Simulation summary

r2SCAN run on NbTa3 [P4_2/mmc, tetragonal], fixed NbW3 cell finished: calculated band gap = 0.00 eV
HSE06 run on NaCaCdInBr6 [R3, rhombohedral] finished: Debye temperature from elastic wave velocities = 146.0 K